{"formula": "interstitial Co in amorphous GeO2", "case": "charge +1, Fermi level at mid-gap, mean over cells' lowest sites", "xc": "DD-PBE0 on r²SCAN geometries", "remark": "not checked against measurements; a learned potential made the glass", "solution energy relative to a free Co atom [eV]": -3.45}
{"formula": "amorphous TiO2", "case": "one triplet O2 molecule, at one cell's lowest site, centred 2 Å from the nearest atom of the undisturbed glass, closest contact O to O 2.34 Å", "xc": "r²SCAN on r²SCAN+rVV10 geometries", "remark": "not checked against measurements; a learned potential made the glass; the search can miss sites where the gas takes an electron or reacts", "ΔE_sol (free gas → dissolved state, negative if exothermic) [eV]": 1.10}
{"formula": "ScAl intermetallic", "sg": "Pm-3m", "case": "cadmium atom occupying a scandium lattice site", "xc": "PBEsol on r²SCAN geometries", "remark": "not checked against measurements", "solution energy of Cd relative to bulk Cd and bulk Sc [eV]": 1.17}
{"formula": "interstitial Rh in amorphous ZrO2", "case": "charge -1, Fermi level at mid-gap, mean over cells' lowest sites", "xc": "DD-PBE0 on r²SCAN geometries", "remark": "not checked against measurements; a learned potential made the glass", "solution energy relative to a free Rh atom [eV]": -1.31}
{"formula": "AuAl2 intermetallic", "sg": "Fm-3m", "case": "silver atom occupying an aluminum lattice site, rich limits set by the pure elements or spontaneous vacancies, ignoring other compounds", "xc": "RPBE on r²SCAN geometries", "remark": "not checked against measurements", "dissolution energy of Ag from bulk Ag (Au-rich) [eV]": 0.21, "dissolution energy of Ag from bulk Ag (Al-rich) [eV]": 0.83}
{"formula": "nickel silicide NiSi2", "sg": "Fm-3m", "case": "iron atom occupying a silicon lattice site, rich limits set by the pure elements or spontaneous vacancies, ignoring other compounds", "xc": "PBEsol on r²SCAN geometries", "remark": "not checked against measurements", "dissolution energy of Fe from bulk Fe (Ni-rich) [eV]": -0.38, "dissolution energy of Fe from bulk Fe (Si-rich) [eV]": 0.30}
{"formula": "Ni2Al3", "sg": "P-3m1", "case": "Mn on Ni's site, rich limits set by the pure elements or spontaneous vacancies, ignoring other compounds", "xc": "optB86b-vdW on r²SCAN geometries", "remark": "not checked against measurements", "dissolution energy of Mn from bulk Mn (Ni-rich) [eV]": 1.82, "dissolution energy of Mn from bulk Mn (Al-rich) [eV]": 0.27}
{"formula": "interstitial Re in amorphous Pd80Si20", "case": "relaxed from the largest voids, mean over sites", "xc": "PBEsol on r²SCAN geometries", "remark": "not checked against measurements; a learned potential made the glass", "solution energy referenced to bulk Re [eV]": 2.04, "E_sol at the saddle point of the easiest hop, referenced to bulk Re [eV]": 3.01}
{"formula": "vanadium aluminum carbide V2AlC", "sg": "P6_3/mmc", "case": "niobium interstitial defect", "xc": "optB86b-vdW on r²SCAN geometries", "remark": "not checked against measurements; it pushes an atom of V off its site", "solution energy of Nb relative to bulk Nb [eV]": 4.06}
{"formula": "titanium aluminum nitride TiAlN2", "sg": "I4_1/amd", "case": "V_Al–B complex, B next to 3 N, one Ti atom moved from its own site to a site of Al, including the vacancy's formation, B taken from α-rhombohedral B, removed Al referred to the pure element", "xc": "PBEsol on rescaled r²SCAN geometries", "remark": "not checked against measurements", "solution energy without ZPE correction [eV]": 2.52}
{"formula": "HfC", "sg": "Fm-3m", "case": "Re on Hf's site", "xc": "r2SCAN", "remark": "not checked against measurements", "solution energy of Re relative to bulk Re and bulk Hf [eV]": 3.36}
{"formula": "TiAl3 intermetallic", "sg": "I4/mmm", "case": "V_Al–Br complex, the lowest of the inequivalent Al sites, Br next to 4 Ti and 8 Al, including the vacancy's formation, Br taken from Br2 gas, removed Al referred to the pure element", "xc": "PBEsol on rescaled r²SCAN geometries", "remark": "not checked against measurements", "solution energy without ZPE correction [eV]": 1.45, "solution energy including r2SCAN zero-point energy [eV]": 1.47}
{"formula": "iridium silicide IrSi", "sg": "Pnma", "case": "vanadium atom occupying a silicon lattice site", "xc": "optB86b-vdW on r²SCAN geometries", "remark": "not checked against measurements", "solution energy of V relative to bulk V and bulk Si [eV]": 1.25}
{"formula": "TaSi2", "sg": "P6222", "case": "Sb on Ta's site", "xc": "RPBE on r²SCAN geometries", "remark": "not checked against measurements", "solution energy of Sb relative to bulk Sb and bulk Ta [eV]": 5.69}
{"formula": "IrO2", "sg": "P42/mnm", "case": "Mo on Ir's site", "xc": "optB86b-vdW on r²SCAN geometries", "remark": "not checked against measurements", "solution energy of Mo relative to bulk Mo and bulk Ir [eV]": -3.14}
{"formula": "an extra Hf atom in amorphous MoN", "case": "relaxed from the largest voids, mean over sites", "xc": "PBEsol on r²SCAN geometries", "remark": "not checked against measurements; a learned potential made the glass", "solution energy referenced to bulk Hf [eV]": -2.32}